Simulation summary

TiO2 (anatase, 16 f.u.) with Ti partially replaced by 2 Y and 1 W, lowest arrangement found, stress-free by r2SCAN+rVV10 (remark: this method missed its lab check; the rutile cell can't hold a distortion that may lower it; these methods wrongly put other TiO2 phases below rutile) => energy relative to the rutile phase 14.4 meV per formula unit
α-PbO2-type TiO2 co-doped with 1 P on Ti sites and 1 N on O sites in 16 formula units, lowest arrangement found, stress-free by r2SCAN+rVV10 (remark: this method missed its lab check; the rutile cell is partly reconstructed; the rutile cell can't hold a distortion that may lower it; these methods wrongly put other TiO2 phases below rutile; the α-PbO2-type cell's phonons weren't tested) => energy relative to the rutile phase 2.2 meV per formula unit